Simulation summary

Crystal & Space group & Method & Result \\
\hline
LaAu5 & P4/mmm & PET-OMAD-S (machine-learned potential) & bulk modulus B 116 GPa \\
Pd5Mg & P-62m & TM & near-Fermi-level density of states (DOS, window half-width ≈ 0.2 eV) 1.263 states/eV per atom \\